crystal, space group, system, method, remark, mean electron mass [electron masses]
Sr3Ga3Ge2TaO14, P321, -, r2SCAN+D3(BJ), -, 0.46
C₃₁H₁₉N₃, Cc, pressure: 4.5 GPa, rVV10, -, 3.70
K₂Na₂PoS, P4/nmm, -, PBEsol, -, 0.20
SrH2F4, Fddd, on the lattice of CaH2F4, PBEsol, -, 0.55
Na₂H₁₆SO₁₂, P-1, "ε_biax = +2.25% in the (001) plane, all other strains zero", vdW-DF-C09, -, 0.53
α-Bi₂O₃, P2₁/c, [100] axis strained uniaxially by -2%, r²SCAN, doubtful, 0.56
GeSb₄STe₆, P-3m1, -, OFR2, doubtful: the gap is so narrow that the bands may be inverted, 0.12
Mg₃Zn₃Se₅Te, P3m1, -, HSE06, -, 0.17